Calculated properties

[PBEsol on HSE06 geometries] GaAs (gallium arsenide), Va_Ga–As_Ga, charge -2, spin 1/2, about Cs symmetry, nucleus: As with 3 Ga at 2.47 to 2.51 Å and 1 As at 2.54 Å, 4.19 Å from the atom with the most spin, mean of 2 alike: arsenic-75 quadrupolar coupling constant CQ = 109 MHz, atomic spin population (Voronoi partitioning) = 0.120 electrons